Simulation summary

GGA-PBEsol run on S diffusion in the Σ9 symmetric tilt grain boundary of fcc Cu with (114) boundary plane and [1-10] tilt axis (remark: the same calculation in r2SCAN missed its lab check) finished: activation energy including any defect formation (along [1-10]) = 1.26 eV, activation energy including any defect formation (along [22-1]) = 1.48 eV, activation energy in the easiest direction minus the bulk's = -0.36 eV, activation energy in the easiest direction minus the bulk's, plus the segregation energy = -0.85 eV
LAK with a full core hole on r²SCAN geometries run on amorphous In-Ga-Zn-O (In:Ga:Zn = 2:1:1), O atom (neighbours Ga at 1.83 Å (which has 4 O), Zn at 1.94 Å (4 O), In at 2.11 Å (5 O); 3.02 Å from the defect) at an O vacancy (charge +2; the missing O was bonded to 1 In, 2 Ga and 1 Zn; nearest metals Ga at 2.1 Å, Ga at 2.3 Å, In at 2.7 Å, Ga at 3.0 Å and Zn at 3.0 Å), convolved with a 1 eV broadening function, energies calibrated on the observed peak of ZnO (remark: not checked against measurements; a learned potential made the glass; includes a lasting rearrangement of the glass) finished: peak cross-section of the O K-edge absorption (1st of 3 peaks) = 0.91 Mb, peak cross-section of the O K-edge absorption (2nd of 3 peaks) = 0.84 Mb, peak cross-section of the O K-edge absorption (3rd of 3 peaks) = 0.38 Mb
HSE06 on r²SCAN geometries run on amorphous In-Ga-Zn-O (In:Ga:Zn = 1:1:2), Zn atom (bonded to 4 O; 3.76 Å from the defect) at an O vacancy (charge 0; the missing O was bonded to 2 In, 1 Ga and 1 Zn; nearest metals Ga at 1.6 Å, In at 1.9 Å, Zn at 2.3 Å, In at 2.7 Å and Ga at 3.0 Å) (remark: such values missed their lab check; a learned potential made the glass; includes a lasting rearrangement of the glass) finished: quadrupole coupling C_Q of ⁶⁷Zn = -23.1 MHz
r²SCAN+rVV10 run on polar orthorhombic (Pca21) ZrO2, (011) film at +2% in-plane biaxial strain, single-domain switching, cross-plane oxygen motion through Pbcm (remark: not checked against measurements) finished: switching barrier = 131.6 meV per formula unit, spontaneous polarization (half the charge switched along c) = 70.0 μC/cm², spontaneous polarization (normal to the film) = 48.4 μC/cm²
r²SCAN with HSE06 band edges run on magnesium aluminate spinel in No. 227, Ni interstitial defect (Ni_i) (remark: a lower state may be missing; less sure for a partly filled d or f shell; the host's gap may be too narrow) finished: transition level above valence band (+2/+1) = 4.08 eV, transition level below conduction band (+2/+1) = 3.11 eV, transition level above valence band (+1/0) = 4.93 eV, transition level below conduction band (+1/0) = 2.25 eV
r²SCAN+rVV10//rev-vdW-DF2 run on the reaction Ni(iPr-dad)* → Ni(CH3CH(CH3)NCHCHNC(CH3)CH3)* + H* on Ni/Si-terminated NiSi(010) (axes b < a < c), iPr-dad: 1,4-diisopropyl-1,4-diazabutadiene (remark: this method puts whole depositions too far uphill; the surface itself rearranges) finished: reaction energy (each species adsorbed separately) = -0.41 eV
r²SCAN run on oxygen at an interstitial site near the junction of orthorhombic-phase Hf0.5Zr0.5O2(100) and amorphous Al2O3, 0.6 Å into the orthorhombic Hf0.5Zr0.5O2 from interface 1, bonded to 1 Hf + 1 O + 1 Zr at charge 0, bonded to 2 Al + 1 Hf + 1 Zr at charge -2, Fermi level at the VBM of orthorhombic Hf0.5Zr0.5O2, against O2 molecules (remark: one site in one model; the defect moves or rebonds away from this site; not checked against measurements) finished: formation energy (charge -1) = 3.00 eV
r²SCAN run on amorphous gallium zinc oxide with an atomic Ga:Zn ratio of 5:1, Ga atom (bonded to 5 O; to 6 O without the defect; 2.15 Å from the defect) at an O vacancy (charge +2; the missing O was bonded to 3 Ga; nearest metals Ga at 2.2 Å, Ga at 2.4 Å, Ga at 2.5 Å, Ga at 2.5 Å and Ga at 2.8 Å) (remark: such values missed their lab check; a learned potential made the glass; includes a lasting rearrangement of the glass) finished: quadrupole coupling C_Q of ⁷¹Ga = -12.4 MHz, field-gradient asymmetry η = 0.51
rev-vdW-DF2 on r²SCAN+rVV10 geometries run on amorphous HfAl2O5, one Kr atom, at one cell's bottleneck, in a ring of 4 Al, 2 Hf and 6 O atoms, centred 1.14 Å from the nearest atom of the undisturbed glass, closest contact Kr to O 2.47 Å (remark: not checked against measurements; a learned potential made the glass; bonds of the glass change; one of the path's saddles is unconfirmed, so the barrier may be too low; a lower path may be missing) finished: barrier to permeation (highest point of the easiest path through the glass, relative to the free gas) = 7.01 eV, barrier to diffusion (highest point of the easiest path through the glass, relative to the lowest site) = 4.11 eV
rev-vdW-DF2 on r²SCAN+rVV10 geometries run on single Se atom on free-standing graphene, divacancy with 4 rim C → N substitutions (remark: r2SCAN+rVV10 missed the one such barrier measured; the top is no saddle, but the path's highest minimum; only between two bound sites, not for getting free; partly strain, at r2SCAN+rVV10's lattice constant) finished: barrier to pass through the sheet from where it lands = 0.00 eV
RPBE//rev-vdW-DF2 run on elementary step CH2CHCH2* + O* → CH2CHCH* + OH* on Rh(100) finished: activation barrier from the separately adsorbed reactants = 1.13 eV
LAK with a full core hole on r²SCAN geometries run on amorphous In-Ga-Zn oxide (In:Ga:Zn = 3:2:1), O atom (neighbours Ga at 1.83 Å (which has 4 O), Zn at 2.06 Å (4 O), In at 2.14 Å (5 O), Zn at 2.16 Å (5 O); 2.58 Å from the defect) at an O vacancy (charge +2; the missing O was bonded to 2 In and 1 Ga; nearest metals In at 2.2 Å, Ga at 2.3 Å, In at 2.6 Å, In at 3.0 Å and Ga at 3.4 Å), 1 eV broadening, energy scale calibrated to ZnO's measured peak (remark: such values missed their lab check; a learned potential made the glass) finished: onset of the O K-edge absorption (where the cross-section reaches 0.25 Mb) = 531.93 eV, centroid of the O K-edge absorption (over 528 to 548 eV) = 538.46 eV, peak energy of the O K-edge absorption (the only peak) = 537.3 eV
r²SCAN+rVV10 run on ZrCl4 on GaN(10-10) with NH2 on all top Ga sites and H on all top N sites, one per site, molecularly adsorbed at 1.01 per nm² finished: deformation energy of the surface = 1.10 eV, deformation energy of the adsorbate = 0.96 eV, interaction energy of the deformed adsorbate and surface = -4.45 eV, nonlocal dispersion term of the adsorption energy = -0.51 eV, zero-point energy change on adsorption = 0.02 eV, highest harmonic wavenumber of the adsorbate = 367 cm-1
HSE run on AlGaSb2 in No. 115, substitutional Cl impurity at the Sb site (Cl_Sb), chemically ordered alloy (remark: a further charge may be stable) finished: highest stable charge = 2 e
r²SCAN run on AlOs in No. 221, vacancy-mediated migration of Hf, substituting for Al, as a complex with a vacant Al site finished: Bader charge of Hf (at the transition state) = 1.67 e, magnetic moment of Hf (at the transition state) = 0 μB, relaxation volume (at the transition state) = 8.1 Å³, shortest Hf-Os distance (at the transition state) = 2.52 Å
r²SCAN+rVV10 run on clausthalite (lead selenide), Ti interstitial defect (Ti_i) (remark: the spin is unsure; a lower state may be missing) finished: unpaired electrons (charge +4) = 0.0, unpaired electrons (charge +3) = 1, unpaired electrons (charge +2) = 2, local moment on the Ti atom (charge +3, in its PAW sphere) = 0.87 μB, local moment on the Ti atom (charge +2, in its PAW sphere) = 1.11 μB
r²SCAN run on zinc-blende InP in F-43m, N migration by the vacancy mechanism, path: the lowest for long-range travel, on P's site, paired with a vacancy of P, charge -1 (remark: a rival form or path lies close; this method missed its lab check) finished: migration barrier at a hydrostatic volume change of -1.5% = 2.054 eV, migration barrier at a hydrostatic volume change of +1.5% = 1.937 eV, migration barrier at -1% strain under uniaxial stress along [110] in the most favourable orientation = 2.003 eV, migration barrier at +1% strain under uniaxial stress along [110] in the most favourable orientation = 1.935 eV
r²SCAN with semicore states run on amorphous In-Ga-Zn-O (In:Ga:Zn = 2:1:3), Zn atom (bonded to 5 O at 1.91 to 2.39 Å), defect-free, melt-quenched sample 7 (remark: such values missed their lab check; a learned potential made the glass) finished: quadrupole coupling C_Q of ⁶⁷Zn = -20.0 MHz
r²SCAN + a Boltzmann size-effect model run on CaIn4Ni in No. 63, (111) single crystal, in-plane transport perpendicular to [10-1], fully diffuse surface scattering (p = 0) (remark: not checked against measurements; its bulk resistivity comes from a calculation that missed its lab check) finished: square-wire resistivity at 295 K (5 nm wide) = 58.5 μΩ cm, square-wire resistivity at 295 K (10 nm wide) = 40.0 μΩ cm, square-wire resistivity at 295 K (20 nm wide) = 30.2 μΩ cm
RPBE on rescaled r²SCAN geometries run on HfN in Fm-3m, interstitial P, most stable site, P takes a site of N and pushes that atom out, P next to 1 N, host N displaced off the lattice sites, P taken from P2 gas (remark: not checked against measurements; the small cell strains the interstitial, raising its energy) finished: solution energy (without zero-point energy) = 5.21 eV, solution energy (with zero-point energy from r2SCAN) = 5.28 eV
G0W0@ωB97X-D3(BJ)//ωB97X-D3(BJ) run on gaseous Sc(SiH3)3, name: tris(silyl)scandium (remark: not checked against measurements) finished: binding energy of occupied level 1 (counted from the highest, with levels of like energy grouped) = 8.8 eV, binding energy of occupied level 2 (counted from the highest, with levels of like energy grouped) = 10.2 eV, binding energy of occupied level 3 (counted from the highest, with levels of like energy grouped) = 12.2 eV, binding energy of occupied level 4 (counted from the highest, with levels of like energy grouped) = 17.3 eV
LDA run on monolayer of SnS-type SnSiSe2 whose upper sublayer holds Si and Se and whose lower sublayer holds Sn and Se, with no polar displacement, on the polar form's lattice (remark: not checked against measurements) finished: energy relative to the polar form = 125.29 meV per 4-atom cell
RPBE on rescaled r²SCAN geometries run on titanium disilicide (TiSi2) in No. 70, self-supporting film (orientation (010), thickness 1.24 nm), ordered fluorine adatoms on the upper surface at 4.9 per nm², 18 atomic planes, both surfaces ending in silicon and cut 0.72 Å above the nearest underlying titanium plane, axes a, b, c in order of increasing length (remark: not checked against measurements) finished: adsorption energy per F atom (against ½ F2, negative if bound, without zero-point energy) = -4.06 eV
RPBE on rescaled r²SCAN geometries run on tantalum carbide (TaC) in No. 225, self-supporting film (orientation (100), thickness 2.9 nm), conduction along [001] at 300 K, 13 atomic planes thick (remark: not checked against measurements) finished: ballistic conductance per width (Fermi level shifted by -0.2 eV) = 30.6 G₀/nm, ballistic conductance per width (Fermi level shifted by -0.1 eV) = 32.5 G₀/nm, ballistic conductance per width (Fermi level shifted by +0.1 eV) = 36.1 G₀/nm, ballistic conductance per width (Fermi level shifted by +0.2 eV) = 37.2 G₀/nm